GGA-PBEsol predicts that randomly placed interstitial C atoms in Nb (space group Im-3m) (6.0 per 100 lattice sites) has a shortest distance from C to the nearest C of 2.99 Å, a shortest distance from C to the nearest Nb of 2.01 Å and a shortest distance from Nb to the nearest Nb of 2.63 Å.